First-principles data

Q: What does HISS give for Ni$_{3}$Co [R$\bar{3}$m] ((0001) biaxial strain, ε = +2.4%) (remark: doubtful: it relaxed to a cell whose proportions differ from the given one's by over 8%)?
A: The total magnetic moment per atom is 1.20 μ_B/atom.
In the lab, unstrained Ni3Co (Fm-3m) shows a saturation moment per atom of 0.9 μB (extrapolated to 0 K and infinite field, magnetic induction).

Q: What does DFT (PBEsol) give for AlZn$_{3}$Sr [I4mm]?
A: The c$_{33}$ is 82.80 GPa, the c$_{44}$ is 31.36 GPa, the Drude plasma energy ħω_p averaged over directions is 5.997 eV, the Drude plasma frequency for light polarized in the basal plane is 5.920 eV, the ħω_p,c is 6.148 eV and the product of resistivity and electron mean free path, averaged over directions is 10.98 10⁻¹⁶ Ω m².

Q: What does hybrid DFT (HSE06) give for ZnCoCa$_{2}$O$_{2}$Se$_{2}$ [P3m1] (remark: not the ground state)?
A: The calculated energy gap is 2.35 eV.

Q: What does optB88-vdW give for VTl$_{2}$F$_{6}$ [Fm$\bar{3}$m] (+1.6% strain applied along the [111] axis)?
A: The total magnetic moment per atom is 0.11 μ_B/atom.

Task: estimate the DFT (LDA) result for PbMoO$_{2}$ [C2/m] (remark: doubtful: it includes the strain energy of another functional's geometry).
Answer: ΔE$_{f}$ -1.16 eV/atom

Task: estimate the hybrid DFT (HSE06) result for MoV [Pm$\bar{3}$m].
Answer: ΔE$_{f}$ -0.15 eV/atom

Q: What does DFT (r2SCAN) give for TiNbSi [I4/mmm] (remark: without LO-TO splitting)?
A: The highest Γ-point phonon frequency is 401 1/cm.

Task: estimate the M11 result for MgPb$_{2}$SSe$_{2}$ [Imm2] (+0.75% strain applied along the [100] axis).
Answer: calculated minimum direct energy gap 5.976 eV

Q: What does DFT (PBEsol) give for Al$_{2}$Ga$_{3}$InN$_{6}$ [Pmm2]?
A: The ΔE$_{f}$ is -0.74 eV/atom.

Task: estimate the DFT (r2SCAN) result for AlIrHfMg [F$\bar{4}$3m].
Answer: electronic density of states near the Fermi level (within about 0.2 eV) 0.176 states/eV per atom and ⟨v$_{F}$⟩ 3.123 10⁵ m/s

Q: What does DFT (r2SCAN) give for GaIn$_{5}$As$_{2}$Sb$_{4}$ [C2]?
A: The min. optical phonon freq. at Γ (imag. as negative) is 43.54 1/cm.

Task: estimate the DFT (LDA) result for Zn4Al [C2/m].
Answer: electronic density of states near the Fermi level (within about 0.2 eV) 0.276 states/eV per atom

Q: What does DFT (PBEsol) give for P$_{2}$Se$_{3}$ [P2$_{1}$/m]?
A: The mean atomic volume is 21.6 A^3/atom.

Task: estimate the PET-OMat-S (machine-learned potential) result for Rh$_{2}$TiY [P4/mmm] (remark: without LO-TO splitting).
Answer: highest Γ-point phonon frequency 275 1/cm

Q: What does DFT (LDA) give for SnLu$_{2}$MgO$_{6}$ [R$\bar{3}$]?
A: The mean atomic volume is 12.0 A^3/atom.

Task: estimate the PET-OMat-S+D3(BJ) (machine-learned potential) result for OsSrBaH$_{6}$ [F$\bar{4}$3m].
Answer: mean atomic volume 13.2 A^3/atom